Simulation summary

We ran PBEsol on MgTaCu₄ (F-43m) and found that its bulk modulus B_0 is 153 GPa.

We ran r2SCAN on LaCuGaAl₂ (Imm2) and found that its atomic volume is 19 A^3/atom.

When BiSeBr (P63mc) (+0.75% biaxial strain in the (0001) plane) is calculated with rVV10, the lowest zone-center optical phonon frequency (negative if imaginary) is 20.93 1/cm.

We ran HSE06 on Sc₃O (R-3c) and found that its N(E) within ~0.2 eV of E_F is 0.818 states/eV per atom.

We ran RPA@r2SCAN on CuSO₄ (copper sulfate) (I-4) and found that its formation energy per atom is -1.2 eV atom⁻¹. In experiments on CuSO4 (Pnma), the formation enthalpy is -184 kcal/mol (298 K, anhydrous crystalline).

We ran r2SCAN on AlB2-type titanium diboride and found that its λ_ep is 0.118 and its electron mean free path (EMFP) at 300 K is 37.11 nm.

When ZrAuCu₄ (F-43m) is calculated with HSE06 (remark: doubtful: it includes the strain energy of another functional's geometry), the formation energy per atom is -0.3 eV atom⁻¹.

We ran BEEF-vdW on BaBiAsO6 (P312) and found that its atomic volume is 16 A^3/atom.

When HfTiRuZn (I4/mmm) is calculated with r2SCAN, the atomic volume is 16 A^3/atom.

We ran HSE06 on Mg₄SSe₃ (Pm-3m) (ε_[110] = +0.8%, uniaxial) and found that its calculated band gap is 2.7 eV.

We ran vdW-DF-cx on BaHN (Pnma) (remark: doubtful) and found that its hole eff. mass (directional harmonic avg.) is 0.742 m_e.

We ran PBEsol+D3(BJ) on Cs2PbZn2Se3S (Cm) and found that its electron effective mass m* is 0.48 m_e.

We ran PBEsol on RhCu₅ (P4/mmm) (remark: without LO-TO splitting) and found that its top zone-centre optical mode is 261 1/cm.

We ran LDA on MoSi (P4/nmm) (remark: without LO-TO splitting) and found that its top zone-centre optical mode is 384 1/cm.

We ran PBEsol on rhombohedral Sb (R-3m) (+3% biaxial strain in the (10-10) plane, other dimensions held) and found that its N(E) within ~0.2 eV of E_F is 0.070 states/eV per atom, its strain-induced change in total energy is 16.04 meV/atom and its mean in-plane stress (negative in compression) is 2.635 GPa.

When MgY₃N (Pm-3m) is calculated with r2SCAN, the a is 4.880 Å, the volumetric mass density is 4.359 g cm⁻³, the mean distance to the closest neighbouring atom is 2.642 Å, the shortest Mg–neighbor distance in the first coordination shell is 3.450 Å and the longest Mg bond length in the first coordination shell is 3.450 Å.

When Er₂BiTe (R-3m) (under 4.5 GPa pressure) is calculated with PBEsol+U+SOC, the N(E) within ~0.2 eV of E_F is 1.438 states/eV per atom, the largest local spin magnetic moment μ_spin is 2.531 μ_B and the maximum absolute local orbital moment is 3.201 μ_B.

When Mg₂GeO₄ (magnesium orthogermanate) (Imma) (under 8 GPa pressure) is calculated with r2SCAN, the ε_s is 8.

We ran HSE06 on PbSi4O9 (C2) and found that its volumetric mass density is 4.939 g cm⁻³, its mean distance to the closest neighbouring atom is 1.690 Å, its a is 7.057 Å, its b-axis length is 11.11 Å, its c lattice constant is 4.355 Å and its β angle of the conventional unit cell is 114.1 degrees.

We ran HISS on VWTi2Si4 (Pmm2) and found that its N(E) within ~0.2 eV of E_F is 0.369 states/eV per atom.

We ran evGW0@r2SCAN on La₄O₂TeS₃ (Cm) and found that its calculated band gap is 1.9 eV.

We ran r2SCAN+rVV10 on CoAsO₄ (C2/m) ((100) biaxial strain, ε = +2.4%) and found that its atomic volume is 11 A^3/atom.

We ran GFN1-xTB (tight binding) on B₂AsP (P3m1) ((3,3) superlattice) and found that its atomic volume is 13 A^3/atom.

We ran Stillinger-Weber (force field) on Cd₄SSeTe₂ (P-42m) (shear strain of +2.25% between the [001] and [100] directions) and found that its strain-induced change in total energy is 1.449 meV/atom and its shear stress is 0.705 GPa.